{"compound": "bare TiN(100) surface", "system": "reaction [C5H4N]* + MoO2Cl2 → Cl* + [C5H4N]MoO2Cl* at a full inhibitor layer of pyridine (bound by pyridine → C5H4N* + ½ H2; 4.5 per nm²), surface cell area 1.78 nm², p = 10 Pa", "method": "transition-state theory on rev-vdW-DF2//r2SCAN+rVV10", "remark": "not checked against measurements; from a constrained structure, not a true saddle; the adsorbed precursor is ionized, so this holds only at about one per cell; the top may be a constrained point on the way into the layer; with estimated vibrations", "decadic logarithm of the rate coefficient in s⁻¹ for reaction out of the adsorbed state at 400 °C": -6.3}
{"compound": "product state of O-H* + CoCp(CO)2 → O-Co(CO)₂* + CpH on a-Al₂O₃ at 7.2 OH nm⁻²", "system": "reaction Co(CO)2* + H2 → CoH(CO)2* + H* (with that H on an atom that held the fragment), surface cell area 1.11 nm², p = 10 Pa", "method": "transition-state theory on ωB97M-V//r2SCAN+rVV10", "remark": "not checked against measurements; one patch of a glass that a learned potential made; the slab has a lower form; with estimated vibrations", "decadic logarithm of the rate coefficient in s⁻¹ for reaction out of the adsorbed state at 250 °C": 2.4}
{"compound": "amorphous HfO₂ surface bearing 6.7 OH groups per nm²", "system": "reaction [C7H7N]H* + Hf(NMe2)4 → [C7H7N]Hf(NMe2)3* + HNMe2 (Hf(NMe2)4 = tetrakis(dimethylamido)hafnium) at a full inhibitor layer of p-toluidine (bound by toluidine + OH* → C7H8N* + H2O; 4.2 per nm²), surface cell area 1.19 nm², p = 10 Pa", "method": "transition-state theory on rev-vdW-DF2//r2SCAN+rVV10", "remark": "not checked against measurements; from a constrained structure, not a true saddle; one patch of a glass that a learned potential made; with estimated vibrations", "decadic logarithm of the rate coefficient in s⁻¹ for reaction out of the adsorbed state at 250 °C": -38.8}
{"compound": "bare W(110)", "system": "reaction Hf(NMe2)4 → Hf(NMe2)3* + NMe2* (Hf(NMe2)4 = tetrakis(dimethylamido)hafnium) at a full inhibitor layer of butanethiol (bound by BuSH → C4H9S* + ½ H2; 6.1 per nm²), less one molecule per cell,, 1.48 nm² cell, gas at 10 Pa", "method": "transition-state theory on optB88-vdW//r2SCAN+rVV10", "remark": "not checked against measurements; from a constrained structure, not a true saddle; the reference layer relaxed to a lower form; with estimated vibrations", "decadic logarithm of the rate coefficient in s⁻¹ for reaction out of the adsorbed state at 250 °C": -43.4}
{"compound": "Ru (0001), bare", "system": "reaction HfCl4 → HfCl3* + Cl* at a full inhibitor layer of p-toluidine (bound by toluidine → C7H8N* + ½ H2; 1.9 per nm²), surface cell area 1.57 nm², p = 10 Pa", "method": "transition-state theory on optB88-vdW//r2SCAN+rVV10", "remark": "not checked against measurements; an unconfirmed saddle; the inhibitors move aside, over an unknown barrier; the top may be a constrained point on the way into the layer; with estimated vibrations", "decadic logarithm of the rate coefficient in s⁻¹ for reaction out of the adsorbed state at 250 °C": 10.3, "lg(k_rev/s⁻¹), T = 250 °C": 6.9, "log10 of the gross forward rate per site in s⁻¹ at 250 °C, not corrected for the reverse reaction": 4.1}
{"compound": "methylated a-SiO₂ representing SiOCH, with surface densities of 2.8 nm⁻² for Si-CH₃ and 1.4 nm⁻² for OH", "system": "reaction O-[C3H9Si]* + Si(OH)(OtBu)3 → O-Si(OtBu)3* + [C3H9Si]OH (Si(OH)(OtBu)3 = tris(tert-butoxy)(hydroxy)silane) at a full inhibitor layer of (dimethylamino)trimethylsilane (bound by SiMe3(NMe2) + H* → SiC3H9* + C2H7N; 0.7 per nm²), surface cell area 1.45 nm², p = 10 Pa", "method": "transition-state theory on HSE06-D3(BJ)//r2SCAN+rVV10", "remark": "not checked against measurements; a higher saddle may lie on the way; from a constrained structure, not a true saddle; one patch of a glass that a learned potential made; the slab may have a lower form; with estimated vibrations", "decadic logarithm of the rate coefficient in s⁻¹ for reaction out of the adsorbed state at 250 °C": -20.6}
{"compound": "Cu (111), bare", "system": "reaction [C2H3O2]* + HfCp(OMe)3 → OMe* + [C2H3O2]Hf(C5H5)(OMe)2* (HfCp(OMe)3 = (cyclopentadienyl)trimethoxohafnium) at a full inhibitor layer of acetic acid (bound by AcOH → C2H3O2* + ½ H2; 6.7 per nm²), surface cell area 1.48 nm², p = 10 Pa", "method": "transition-state theory on optB88-vdW//r2SCAN+rVV10", "remark": "not checked against measurements; a higher saddle may lie on the way; a surface atom is drawn up, over an unknown barrier; from a constrained structure, not a true saddle; with estimated vibrations", "decadic logarithm of the rate coefficient in s⁻¹ for reaction out of the adsorbed state at 250 °C": -7.5}
{"compound": "amorphous TiO₂ surface with an OH density of 4.1 nm⁻² and chemisorbed O-MoO₂(acac)* formed when MoO₂(acac)2 reacts at O-H* and releases Hacac", "system": "reaction MoO2(acac)* + H2 → MoHO(OH)(acac)*, surface cell area 1.46 nm², p = 10 Pa", "method": "transition-state theory on HSE06-D3(BJ)//r2SCAN+rVV10", "remark": "not checked against measurements; one patch of a glass that a learned potential made; the precursor's own reaction is doubtful; with estimated vibrations", "decadic logarithm of the rate coefficient in s⁻¹ for reaction out of the adsorbed state at 250 °C": -7.3}